{"formula": "scandium titanium oxide Sc₂TiO₅", "sg": "Cmcm, orthorhombic", "xc": "G0W0 from r2SCAN", "calculated smallest vertical QP gap minus fundamental QP gap (G₀W₀ without e–h interaction) [eV]": 0.08}
{"formula": "wolframite-type MgWO4", "sg": "P2/c", "xc": "G0W0 from r2SCAN", "calculated smallest vertical QP gap minus fundamental QP gap (G₀W₀ without e–h interaction) [eV]": 0.03}
{"formula": "SrSiO3", "sg": "P-1", "xc": "G0W0 from r2SCAN", "calculated smallest vertical QP gap minus fundamental QP gap (G₀W₀ without e–h interaction) [eV]": 0.00}
{"formula": "zinc tantalum nitride ZnTa₂N₄", "sg": "Fd3̄m, cubic", "xc": "G0W0 from r2SCAN", "calculated smallest vertical QP gap minus fundamental QP gap (G₀W₀ without e–h interaction) [eV]": 0.00}
{"formula": "ZnBe3Se4", "sg": "P-43m", "xc": "G0W0 from r2SCAN", "calculated smallest vertical QP gap minus fundamental QP gap (G₀W₀ without e–h interaction) [eV]": 0.00}
{"formula": "AlSr₂O₃F", "sg": "P4/nmm, tetragonal", "xc": "G0W0 from r2SCAN", "calculated smallest vertical QP gap minus fundamental QP gap (G₀W₀ without e–h interaction) [eV]": 0.91}
{"formula": "HfTiO₄ (hafnium titanate)", "sg": "P2₁2₁2, orthorhombic", "xc": "G0W0 from r2SCAN", "calculated smallest vertical QP gap minus fundamental QP gap (G₀W₀ without e–h interaction) [eV]": 0.00}
{"formula": "strontium telluride SrTe₂", "sg": "Pa3̄, cubic", "xc": "G0W0 from r2SCAN", "calculated smallest vertical QP gap minus fundamental QP gap (G₀W₀ without e–h interaction) [eV]": 0.05}
{"formula": "B1 calcium polonide", "xc": "G0W0 from r2SCAN", "calculated smallest vertical QP gap minus fundamental QP gap (G₀W₀ without e–h interaction) [eV]": 0.15}
{"formula": "spinel cadmium aluminum oxide", "xc": "G0W0 from r2SCAN", "calculated smallest vertical QP gap minus fundamental QP gap (G₀W₀ without e–h interaction) [eV]": 0.00}
{"formula": "magnesium tin oxide MgSn₂O₅", "sg": "Cmcm, orthorhombic", "xc": "G0W0 from r2SCAN", "calculated smallest vertical QP gap minus fundamental QP gap (G₀W₀ without e–h interaction) [eV]": 0.16}
{"formula": "wollastonite-type calcium metagermanate", "xc": "G0W0 from r2SCAN", "calculated smallest vertical QP gap minus fundamental QP gap (G₀W₀ without e–h interaction) [eV]": 0.14}
{"formula": "MgHfO3", "sg": "R-3", "xc": "G0W0 from r2SCAN", "calculated smallest vertical QP gap minus fundamental QP gap (G₀W₀ without e–h interaction) [eV]": 0.00}
{"formula": "C₁₄H₇O₃N₂Cl₂F", "sg": "P1̄, triclinic", "xc": "G0W0 from r2SCAN", "calculated smallest vertical QP gap minus fundamental QP gap (G₀W₀ without e–h interaction) [eV]": 0.00}
{"formula": "double perovskite Ba2ScNbO6", "sg": "Fm-3m", "xc": "G0W0 from r2SCAN", "calculated smallest vertical QP gap minus fundamental QP gap (G₀W₀ without e–h interaction) [eV]": 0.00}
{"formula": "Y₂WO₆ (yttrium oxytungstate)", "sg": "P2₁2₁2₁, orthorhombic", "xc": "G0W0 from r2SCAN", "calculated smallest vertical QP gap minus fundamental QP gap (G₀W₀ without e–h interaction) [eV]": 0.06}
{"formula": "C₂₂F₁₄ (tetradecafluoropentacene)", "sg": "C2/m, monoclinic", "xc": "G0W0 from r2SCAN", "calculated smallest vertical QP gap minus fundamental QP gap (G₀W₀ without e–h interaction) [eV]": 0.04}
{"formula": "Li₂B₂Se₅", "sg": "Cmcm, orthorhombic", "xc": "G0W0 from r2SCAN", "calculated smallest vertical QP gap minus fundamental QP gap (G₀W₀ without e–h interaction) [eV]": 0.00}
{"formula": "InGeSe₃", "sg": "P3̄1m, trigonal", "xc": "G0W0 from r2SCAN", "calculated smallest vertical QP gap minus fundamental QP gap (G₀W₀ without e–h interaction) [eV]": 0.40}
{"formula": "zinc-blende boron monophosphide", "sg": "F4̄3m, cubic", "xc": "G0W0 from r2SCAN", "calculated smallest vertical QP gap minus fundamental QP gap (G₀W₀ without e–h interaction) [eV]": 2.38}
{"formula": "C14H12O3N4", "sg": "P21", "xc": "G0W0 from r2SCAN", "calculated smallest vertical QP gap minus fundamental QP gap (G₀W₀ without e–h interaction) [eV]": 0.14}
{"formula": "Hf3SnO8", "sg": "P2", "xc": "G0W0 from r2SCAN", "calculated smallest vertical QP gap minus fundamental QP gap (G₀W₀ without e–h interaction) [eV]": 0.13}
{"formula": "geikielite (magnesium titanium trioxide)", "xc": "G0W0 from r2SCAN", "calculated smallest vertical QP gap minus fundamental QP gap (G₀W₀ without e–h interaction) [eV]": 0.02}
{"formula": "TiSn2O6", "sg": "P42/mnm", "xc": "G0W0 from r2SCAN", "calculated smallest vertical QP gap minus fundamental QP gap (G₀W₀ without e–h interaction) [eV]": 0.00}
{"formula": "La₃SiO₂N₃", "sg": "Fmm2, orthorhombic", "xc": "G0W0 from r2SCAN", "calculated smallest vertical QP gap minus fundamental QP gap (G₀W₀ without e–h interaction) [eV]": 0.18}
{"formula": "BaSr4O5", "sg": "R-3m", "xc": "G0W0 from r2SCAN", "calculated smallest vertical QP gap minus fundamental QP gap (G₀W₀ without e–h interaction) [eV]": 0.06}
{"formula": "hafnium zirconium oxide Hf₃ZrO₈", "sg": "P1, triclinic", "xc": "G0W0 from r2SCAN", "calculated smallest vertical QP gap minus fundamental QP gap (G₀W₀ without e–h interaction) [eV]": 0.29}
{"formula": "barium indium selenide BaIn₄Se₇", "sg": "Pmn2₁, orthorhombic", "xc": "G0W0 from r2SCAN", "calculated smallest vertical QP gap minus fundamental QP gap (G₀W₀ without e–h interaction) [eV]": 0.00}
{"formula": "C₁₇H₁₇O₂N", "sg": "P1̄, triclinic", "xc": "G0W0 from r2SCAN", "calculated smallest vertical QP gap minus fundamental QP gap (G₀W₀ without e–h interaction) [eV]": 0.22}
{"formula": "magnesium indium carbide MgIn₂C₂", "sg": "P3̄m1, trigonal", "xc": "G0W0 from r2SCAN", "calculated smallest vertical QP gap minus fundamental QP gap (G₀W₀ without e–h interaction) [eV]": 0.00}
{"formula": "monoclinic yttrium sesquioxide", "sg": "C2/m, monoclinic", "xc": "G0W0 from r2SCAN", "calculated smallest vertical QP gap minus fundamental QP gap (G₀W₀ without e–h interaction) [eV]": 0.22}
{"formula": "antifluorite sodium monoxide", "xc": "G0W0 from r2SCAN", "calculated smallest vertical QP gap minus fundamental QP gap (G₀W₀ without e–h interaction) [eV]": 0.00}